Simulation summary

Calculations on Au3InSn2 (P4mm) (on the lattice of Co3InSn2) with rev-vdW-DF2 yield a DOS within ~0.2 eV of E$_{F}$ of 0.300 states/eV per atom.
Calculations on PdAuSn$_{2}$ (P-3m1) (under 2 GPa) with DFT (PBEsol) yield a computed bandgap energy of 0.00 eV.
Calculations on LiClF$_{6}$ (R-3) with HSE06 hybrid DFT yield an E$_{form}$ of -0.97 eV atom⁻¹.
Calculations on LaMnNP (P4/nmm) (-1.5% biaxial strain in the (001) plane) with r2SCAN meta-GGA yield a computed bandgap energy of 0.00 eV.
With r2SCAN+rVV10, we obtain for B11 TiAu (-1.5% (110) biaxial strain) an optical reflectivity at a wavelength of 589 nm of 55.16 %, an index of refraction at 589 nm of 3.700, an optical constant k at λ = 589 nm of 3.304, an index of refraction at 193 nm of 1.403 and an optical constant k at λ = 193 nm of 2.479.
With HSE06 hybrid DFT, we obtain for Ge5Se3Te2 (C2/m) (at 1.5 GPa) a computed E$_{g}$ (direct) of 0.412 eV.
With PET-MAD-S 1.6 (machine-learned potential), we obtain for HgMg$_{7}$S$_{6}$Se$_{2}$ (P3m1) (remark: without LO-TO splitting) a top zone-centre optical mode of 396 1/cm.
Calculations on TiCo$_{6}$Al$_{6}$ (Immm) (+1% (001) biaxial strain) with DFT (PBEsol) yield a cell length a of 4.912 Å, a b-axis lattice constant of 8.066 Å, a lattice parameter c of 8.277 Å, a ρ of 5.705 g/cc, a mean distance to the closest neighbouring atom of 2.454 Å and a minimum distance from Ti to its nearest neighbors of 2.660 Å.
With SevenNet-l3i5 (machine-learned potential), we obtain for EuMg$_{5}$ (P6/mmm) (remark: without LO-TO splitting) a top zone-centre optical mode of 266 1/cm.
Calculations on Bi$_{3}$SbTe$_{6}$ (R-3m) with HSE06 hybrid DFT yield a computed bandgap energy of 0.69 eV.
With SOGGA, we obtain for ilmenite-type zinc metasilicate (+3.6% uniaxial deformation along [0001]) an energy difference ΔE with respect to the unstrained lattice of 9.366 meV per atom and a uniaxial stress σ (positive in tension) of 9.361 GPa.
Calculations on MoCoGe (Pnma) with DFT (PBEsol) yield a V/N of 13.1 Å3/atom.
With EAM (force field), we obtain for omega-molybdenum (remark: doubtful: it relaxed to a cell whose proportions differ from the given one's by over 8%) a bulk modulus B$_{0}$ of 142 GPa. Measurements on Mo (bcc, Im-3m) find a bulk modulus of 263 GPa (polycrystal).
Calculations on InF3 (R-3c) (+0.75% biaxial strain in the (0001) plane) with DFT (PBEsol) yield a lowest zone-center optical phonon frequency (negative if imaginary) of 106.9 1/cm, an average high-frequency dielectric constant of 2.331, a directionally averaged long-wavelength refractive index of 1.527 and an optical birefringence (extraordinary minus ordinary) of 0.014. In the lab, unstrained InF3 (R-3c) shows a refractive index of 1.453 (at 589 nm, only one index listed).
Calculations on HfNbSe$_{4}$ (P-3m1) with r2SCAN+rVV10 yield a cell length a of 3.632 Å, a lattice parameter c of 24.83 Å, a ρ of 6.875 g/cc and a mean distance to the closest neighbouring atom of 2.635 Å.
Calculations on Mg2RuCu (P4/mmm) (+2% biaxial strain in the (110) plane) with HISS yield a DOS within ~0.2 eV of E$_{F}$ of 0.310 states/eV per atom, a mean magnitude of the group velocity on the Fermi surface of 5.970 10⁵ m/s, an energy difference ΔE with respect to the unstrained lattice of 6.817 meV per atom and a direction-averaged in-plane stress σ$_{ip}$ (positive for tension) of 3.596 GPa.